Computed values

Crystal  Space group  Case  Functional  Remark  Result  observed
Li2HfBr6  #162  neutral vacancy on the lithium sublattice, supercell size: 27 atoms  r2SCAN+D3(BJ)  -  net spin moment of the cell 0.982 μB; largest spin moment on one atom 0.102 μB  -
TaW3S7Se  Cm  neutral S interstitial, 24-atom cell  r2SCAN+D3(BJ)  doubtful: the cells may differ in a second way, such as a distortion that only some of them made, so their differences needn't come from the stated change  largest shift of a host atom 1.043 Å  -
(100) CdHg2SeO6 surface  #2  11.9 Å thin film  HSEsol  -  theoretical smallest direct gap 2.893 eV  -
Co4PtNiAl2  #12  tin incorporated on the aluminum sublattice, 1-in-8 replacement  DFT (PBEsol)  -  density of states within about 0.4 eV of the Fermi level 1.124 states/eV per atom; spin polarisation near the Fermi level -53.05 %; net spin moment of the cell 21.73 μB; largest spin moment on one atom 1.379 μB  -
Ag2GeS3  P21/c  -  MACE-MPA-0 (machine-learned potential)  -  lowest optical phonon at the zone centre (negative if imaginary) 22.93 cm⁻¹  -
SnGe3Te4  #6  neutral tellurium antisite on the germanium site (site 2 of 3), supercell size: 32 atoms  r2SCAN+rVV10  -  theoretical gap between filled and empty levels 0.000 eV  -
FePtNi2  #119  molybdenum incorporated on the iron sublattice, Mo doping level: 20%  DFT (PBEsol)  -  lattice constant a 3.640 Å; lattice constant c 7.287 Å; mean distance from the doped site to its 12 nearest neighbours 2.583 Å; change in volume per atom 1.254 %  -
(100) cadmium selenide surface  #59  10.8 Å thin film  HSE06 hybrid DFT  -  electron affinity 4.2 eV  CdSe (wurtzite, P63mc): electron affinity = 4.95 eV (300 K)
TiTaZnC  #160  -  HSE06 hybrid DFT  -  density of states within about 0.2 eV of the Fermi level 0.448 states/eV per atom; mean Fermi velocity 4.093 10⁵ m/s  -
(100) Cu2SiSe3 surface  #36  17.2 Å thin film  vdW-DF3-opt1  doubtful: it includes the strain energy of another functional's geometry  surface energy 0.3 J/m2  -
TiGeO4  #18  antimony incorporated on the germanium sublattice, 1-in-8 replacement  mBEEF  -  theoretical widest gap near the Fermi level 2.760 eV; theoretical gap between filled and empty levels 0.000 eV  -
(100) ZrAg2 surface  #139  7.0 Å thin film  r2SCAN meta-GGA  -  work function 3.7 eV  -
IrAl5  I4/mcm  neutral Ir vacancy, 48-atom cell  OFR2  -  density of states within about 0.4 eV of the Fermi level 0.321 states/eV per atom  -
LiBa2CuP2  P-6m2  (11-20) surface, 8.6 Å film  r2SCAN meta-GGA  -  theoretical smallest direct gap 1.089 eV  -
CaNi2SiAs  #107  phosphorus incorporated on the arsenic sublattice, 1-in-5 replacement  PBEsol+DMFT  -  largest lasting moment of a d shell in the paramagnet 0.066 μB; largest instantaneous moment of a d shell 0.963 μB  -
Ba2SnBi2  Immm  (001) surface, 15.3 Å film  DFT (PBEsol)  -  density of states within about 0.2 eV of the Fermi level 0.600 states/eV per atom  -
LaCuSTe  P21/c  -  DD-r2SCANH  -  theoretical band gap 1.1 eV  -
HgZn2S2Se  #160  neutral vacancy on the sulfur sublattice (next to 1 Hg and 3 Zn), supercell size: 24 atoms  TASK  -  theoretical widest gap near the Fermi level 1.424 eV; theoretical gap between filled and empty levels 1.424 eV  -
Sr2Bi2O5  #14  neutral bismuth antisite on the strontium site, supercell size: 36 atoms  DFT (PBEsol)  -  theoretical widest gap near the Fermi level 1.944 eV; theoretical gap between filled and empty levels 0.000 eV  -
CsRb2IrO4  #119  -  GW (G0W0@r2SCAN)  doubtful  theoretical widest gap near the Fermi level 2.173 eV  -
BaAg2GaGe  -  film with its surfaces parallel to the (100) planes, with a thickness of about 9 Å, orientation given in the ordered crystal's own axes  mTASK  -  density of states within about 0.2 eV of the Fermi level 0.518 states/eV per atom  -
MnPt4Fe2Co3  #10  -  DFT-LDA  -  density of states within about 0.4 eV of the Fermi level 1.344 states/eV per atom; spin polarisation near the Fermi level -28.56 %; largest spin moment on one atom 3.048 μB  -
BaSrBiAt  #160  -  r2SCAN+D4+SOC  -  hole mass (harmonic mean over directions) 0.303 m_e  -
TaNbC2  #164  boron incorporated on the carbon sublattice (next to 4 Nb and 1 Ta), 1-in-16 replacement  rev-vdW-DF2  doubtful  density of states within about 0.4 eV of the Fermi level 0.384 states/eV per atom  -
(001) Mn2Pd3 surface  #139  15.5 Å thin film  r2SCAN+rVV10  not the ground state  density of states within about 0.2 eV of the Fermi level 0.378 states/eV per atom; spin polarisation near the Fermi level -29.55 %; largest spin moment on one atom 4.219 μB  -
(10-11) RhPd4 surface  #166  4.7 Å thin film  GAM  doubtful: the average over energy may be far from the value at the Fermi level itself, and can even change the other way  density of states within about 0.2 eV of the Fermi level 2.142 states/eV per atom  -
Ba2SrAl2As4  #12  -  r2SCAN meta-GGA  -  theoretical smallest direct gap 0.647 eV  -
Ba2IrGa  #160  -  HSE06 hybrid DFT  -  volume 38 Å³/atom  -
KCd2F5  Immm  (100) surface, 8.7 Å film  HSE06 hybrid DFT  -  theoretical smallest direct gap 5.276 eV  -
(010) cerium diphosphide surface  #14  6.2 Å thin film  DFT (PBEsol)  -  net moment 0.1 μB/atom  -
Ca4Cu  #9  silver incorporated on the copper sublattice, 1-in-6 replacement  r2SCAN meta-GGA  -  lattice constant a 9.676 Å; lattice constant b 9.695 Å; lattice constant c 7.391 Å; mean distance from the doped site to its 8 nearest neighbours 3.225 Å; change in volume per atom 0.800 %  -
(110) Sr4Mg3 surface  #139  8.6 Å thin film  DFT (PBEsol)  -  work function 2.8 eV  -